Calculated properties

When Co$_{2}$FeGe [P4/mmm, #123] is calculated with r2SCAN meta-GGA, the shear modulus is 101 GPa, the modulus of elasticity is 258 GPa, the Poisson coefficient is 0.28, the mass per unit volume is 8.77 g/cm³, the bulk modulus (K) is 198 GPa and the universal anisotropy index A^U is 0.49.
We ran r2SCAN meta-GGA on Mn$_{3}$Pt$_{12}$Sn [P4/mmm, #123] and found that its EFG tensor eigenvalue V$_{zz}$ for Sn is 1.97 ×10²¹ V/m² and its asymmetry parameter of the electric field gradient at Sn is 0.00.
We ran r2SCAN+rVV10 on CsK$_{4}$CuSb$_{2}$ [R$\bar{3}$m, #166] and found that its Bader partial charge averaged over Cs sites is 0.63 e, its Bader partial charge averaged over K sites is 0.73 e, its Bader partial charge averaged over Cu sites is -0.41 e and its Bader partial charge averaged over Sb sites is -1.58 e.
When ScZr$_{3}$Ti$_{2}$ [P$\bar{6}$2m, #189] is calculated with r2SCAN meta-GGA, the plasma frequency is 2.10 eV, the rms Fermi velocity ⟨v_F²⟩^(1/2) is 2.36 ×10⁵ m/s, the ρ$_{0λ}$ product is 28.6 ×10⁻¹⁶ Ω m², the smallest intraband plasma frequency is 1.73 eV, the largest intraband plasma frequency is 2.26 eV and the resistivity × MFP along the best axis is 26.9 ×10⁻¹⁶ Ω m².
We ran r2SCAN meta-GGA on NdZn$_{2}$ [Imma, #74] and found that its elastic stiffness C11 is 132 GPa, its elastic stiffness C12 is 35.5 GPa, its elastic stiffness C13 is 44.0 GPa, its elastic stiffness C22 is 95.1 GPa, its elastic stiffness C23 is 42.6 GPa and its elastic stiffness C33 is 67.1 GPa.
When GaSnBr$_{3}$ [R3c, #161] is calculated with HSE06 hybrid DFT, the calculated E$_{g}$ is 3.46 eV.
We ran r2SCAN+rVV10 on Sr$_{2}$Ca$_{3}$As$_{4}$ [P2$_{1}$/c, #14] and found that its first-order pressure coefficient of the electronic gap is -30.5 meV/GPa, its calculated V(dE_g/dV) is 1.47 eV, its calculated dE_g^dir/d ln V is 1.57 eV and its bulk modulus (K) is 48.2 GPa.
We ran r2SCAN meta-GGA on BaRh$_{3}$Pb$_{6}$ [Cmcm, #63] and found that its density of states at the Fermi level is 0.42 per eV per atom.
We ran r2SCAN meta-GGA on LiScGe2O6 [P21/c] and found that its Bader partial charge averaged over Li sites is 0.92 e, its Bader partial charge averaged over Sc sites is 2.14 e, its Bader partial charge averaged over Ge sites is 2.49 e and its Bader partial charge averaged over O sites is -1.34 e.
We ran r2SCAN meta-GGA on Sr2Pt4SbAs3 [P-4m2] and found that its mass per unit volume is 10.4 g/cm³.
We ran r2SCAN meta-GGA on La$_{2}$Al$_{7}$ [P$\bar{3}$m1, #164] and found that its bulk resistivity times mean free path along the axis where the product is largest is 35.9 ×10⁻¹⁶ Ω m².
When In2UBr4Cl2 [C2/m] is calculated with r2SCAN+U, the magnetic moment per atom is 0.22 μB per atom.
We ran r2SCAN meta-GGA on AgVS$_{2}$ [P6$_{3}$/mmc, #194] and found that its maximum integrated spin magnetization within an atomic sphere is 0.84 μB.
When MgMnScS$_{4}$ [C2/c, #15] is calculated with r2SCAN meta-GGA, the modulus of the manganese nuclear quadrupole coupling e²Qq/h is 5.23 MHz, the highest NQR transition frequency for Mn is 1.41 MHz, the EFG tensor eigenvalue V$_{zz}$ for Sc is -1.44 ×10²¹ V/m², the asymmetry parameter of the electric field gradient at Sc is 0.84, the modulus of the scandium nuclear quadrupole coupling e²Qq/h is 7.64 MHz and the highest NQR transition frequency for Sc is 1.51 MHz.
When LaPdAg$_{2}$In$_{4}$ [R$\bar{3}$m, #166] is calculated with r2SCAN meta-GGA, the elastic stiffness C11 is 128 GPa, the elastic stiffness C12 is 68.7 GPa, the elastic stiffness C13 is 49.6 GPa, the elastic stiffness C33 is 87.0 GPa, the elastic stiffness C44 is 22.3 GPa and the elastic stiffness C14 is -16.3 GPa.
When (H$_{3}$O)BF$_{4}$ [P$\bar{1}$, #2] is calculated with r2SCAN+rVV10, the average Bader volume per H atom is 1.2 Å^3, the average Bader volume per B atom is 1.0 Å^3, the average Bader volume per O atom is 16.1 Å^3 and the average Bader volume per F atom is 14.1 Å^3.
When TiCoNi2 [I4/mmm] is calculated with r2SCAN meta-GGA, the volume-normalized absorption cross section of a small nanosphere in water (400–700 nm) is 7.5 μm²/μm³ and the volume-normalized absorption cross section of a small nanosphere in water (700–1350 nm) is 3.1 μm²/μm³.
When GaGeAt [Cmcm] is calculated with HSE06 hybrid DFT, the calculated direct gap E$_{g}$^dir is 0.37 eV, the calculated SOC-corrected band gap is 0.18 eV and the calculated E$_{g}$^dir (with SOC) is 0.18 eV.
We ran r2SCAN meta-GGA on RbAsP2O8 [P-3] and found that its EFG tensor eigenvalue V$_{zz}$ for Rb is 4.78 ×10²¹ V/m², its asymmetry parameter of the electric field gradient at Rb is 0.00, its modulus of the rubidium nuclear quadrupole coupling e²Qq/h is 15.4 MHz, its highest NQR transition frequency for Rb is 7.71 MHz, its EFG tensor eigenvalue V$_{zz}$ for As is 0.45 ×10²¹ V/m² and its asymmetry parameter of the electric field gradient at As is 0.00.
We ran r2SCAN meta-GGA on Ni4ZnAl3 [P4/mmm] and found that its elastic stiffness C11 is 213 GPa, its elastic stiffness C12 is 158 GPa, its elastic stiffness C13 is 155 GPa, its elastic stiffness C33 is 212 GPa, its elastic stiffness C44 is 131 GPa and its elastic stiffness C66 is 131 GPa.
When CeRuAl [Pnma, #62] is calculated with r2SCAN meta-GGA, the average Bader volume per Ce atom is 20.0 Å^3, the average Bader volume per Ru atom is 27.3 Å^3 and the average Bader volume per Al atom is 10.9 Å^3.
When Co3O2F4 [P-1] is calculated with r2SCAN+U, the fully spin-polarised energy range at the top of the valence band is 0.06 eV and the opposite-spin CBM relative to the overall CBM is 0.35 eV.
When CuAsO$_{4}$ [C2/c, #15] is calculated with r2SCAN meta-GGA, the average Bader volume per Cu atom is 10.7 Å^3, the average Bader volume per As atom is 7.4 Å^3 and the average Bader volume per O atom is 15.4 Å^3.
We ran r2SCAN meta-GGA on FeIr$_{4}$ [I4/m, #87] and found that its minimum Fe–Ir interatomic distance is 2.68 angstrom.